Calculated properties

We ran GGA-PBEsol on Ag₂SiTe₃ (P2₁/c, no. 14) and found that its mean distance from the Te site to its first shell of neighbours is 2.536 Å.

When ZrTe₂ (P2₁/m, no. 11) is calculated with r²SCAN, the mean distance from the Te site to its first shell of neighbours is 3.000 Å.